Compound; System; Method; Remark; Result
4H-carborundum; nearest-neighbor Sc_Si–Oᵢ pair, 4H polytype, charge -1, Cs symmetry, local vibrational mode: the highest of 3, an asymmetric C-O-Si stretch; r²SCAN; -; "isotope shift of the harmonic wavenumber (¹⁸O in place of ¹⁶O at the defect's O) -38.8 cm-1; isotope shift of the harmonic wavenumber (¹³C in place of ¹²C at a C 1.41 Å from the defect's O) -15.9 cm-1"
wurtzite aluminium nitride; nearest-neighbor Sc_Al–Si_Al pair, charge 0, spin 1/2, about C1 symmetry, nucleus: Al with 4 N at 1.87 to 1.94 Å, 2.97 Å from the atom with the most spin; PBEsol on HSE06 geometries; the isotropic part lacks core polarization; "isotropic ²⁷Al hyperfine coupling a 10.8 MHz; axial ²⁷Al hyperfine coupling b (A∥ = a + 2b) 5.49 MHz"
amorphous Ga2O3; Ga atom (bonded to 4 O at 1.81 to 1.87 Å), defect-free, quenched sample 8; r²SCAN; "such values missed their lab check; a learned potential made the glass"; "quadrupole coupling C_Q of ⁷¹Ga 15.7 MHz; field-gradient asymmetry η 0.37"
HfO2/SiO2 on Si(001); "Si atom (bonded to 1 O at 1.61 Å and 3 Si at 2.32 to 2.33 Å; bonded to the added O; 5.6 Å into the Si from the Si/SiO2 interface at the channel's upper face) at interstitial O (charge 0; 6.5 Å into the Si from the Si/SiO2 interface at the channel's upper face) in a stack"; PBEsol ΔSCF on HSE06 geometries; "atoms' shifts narrowly missed their lab check; one small model of the interface; the frozen core made Si's shifts 12% too large in test molecules"; "core-level Si 2p binding-energy shift (relative to the mean line inside the Si without the defect) 0.49 eV; initial-state part of the Si 2p shift (relative to the mean line inside the Si without the defect) 0.19 eV; final-state (screening) part of the Si 2p shift (relative to the mean line inside the Si without the defect) 0.30 eV"
the aqueous cleavage of the Si-N bond of SiF3-NHSi(CH3)3 (a cluster model of SiCN) by HF2⁻; 3 further explicit waters, etchant at 1 mol/L, associative path; ωB97M-V/SMD//B3LYP-D4; this method missed its lab check; "electronic energy of the third intermediate relative to the separated reactants (adduct) -134.7 kJ/mol; electronic energy of the fourth transition state relative to the separated reactants (Si-N breaks and H transfer) -83.4 kJ/mol; electronic energy of the product complex relative to the separated reactants -166.0 kJ/mol"
HfCp(NMe2)3 adsorbed on fluorinated bixbyite Y2O3(111), with 3.1 bridging F per nm²; coverage 0.52 per nm², intact; HSE06-D3//r2SCAN+rVV10; not checked against measurements; adsorption energy (negative if bound) -2.08 eV
(0001) face of β-Si₃N₄ (6.0 OH + 6.0 NH per nm²) after adsorption of 0.7 HCl per nm²; 1.50 nm^2 surface supercell; r2SCAN+rVV10; the starting surface has a lower form; "mean Bader charge (added H bonded to 1 N) 0.48 e; mean H-N bond length (added H bonded to 1 N) 1.037 Å"
amorphous SiO₂ film surface carrying 4.1 fluorine atoms per nm²; "etch step (*O)2SiF2 + CF3(g) → (*O)SiF2• + *OCF3 (CF3• breaking the Si-O back bond, from the O side; once the site has reacted with 1 HF), initial Si site coordination: 2 F at 1.56/1.57 Å + 2 O at 1.60/1.60 Å, A_cell = 1.45 nm²"; transition-state theory on ωB97M-V//r2SCAN+rVV10 with a CCSD(T) cluster correction; "this method missed its lab check on barriers; a structure isn't fully relaxed; one patch of a glass that a learned potential made; one site of one small amorphous model; semilocal DFT tends to lower or remove radicals' barriers; the surface is metastable, as it has a lower form"; "log10 of the rate of crossing the barrier in s⁻¹ (from the gas at 1 Torr, per free site, 25 °C) -60.8; log10 of the rate of crossing the barrier in s⁻¹ (from the gas at 1 Torr, per free site, 250 °C) -34.0; log10 of the rate of crossing the barrier in s⁻¹ (from the gas at 1 Torr, per free site, 600 °C) -19.6"
tetragonal (P42/nmc) Hf0.5Zr0.5O2 with Sr on 3.12% of the cation sites, compensating vacancies on 1.56% of the O sites and uncompensated vacancies on 3.12% of the O sites; stress-free, one quasi-random Zr16Hf15SrO61 cell; LDA; "not checked against measurements; the tetragonal cell is distorted, and is tetragonal only on average"; calculated band gap (counting any defect levels) 1.1 eV
diffusion of the pair of substitutional B and a vacancy on Si sites along the Σ5 (310)[001] symmetric tilt grain boundary in fluorite CoSi2; -; RPBE; "not checked against measurements; a lower path may exist"; "migration barrier (along [001]) 2.51 eV; migration barrier (along [1-30]) 2.74 eV; migration barrier in the easiest direction minus the bulk's 1.16 eV; migration barrier in the easiest direction minus the bulk's, plus the segregation energy -0.93 eV"
amorphous ternary oxide containing indium and gallium in a mole ratio of 1 to 2; "Ga atom (bonded to 4 O; 2.98 Å from the defect) at interstitial H (charge -1; as H on metal; nearest metals In at 1.8 Å, In at 2.0 Å, Ga at 2.7 Å, Ga at 2.9 Å and Ga at 3.0 Å)"; HSE06 on r2SCAN geometries; "such values missed their lab check; a learned potential made the glass; usually not the lowest form at this charge"; quadrupole coupling C_Q of ⁷¹Ga 10.1 MHz
H interstitial in 5:1:3 (In:Ga:Zn) amorphous In-Ga-Zn oxide; 168-atom model no. 5; HSE06 + transition-state theory with r2SCAN prefactors; "a learned potential made the glass; the activation energy is too high, to judge by measurements"; log10 of the diffusivity's Arrhenius prefactor in cm²/s (charge +1, 100 to 400 °C) 0.0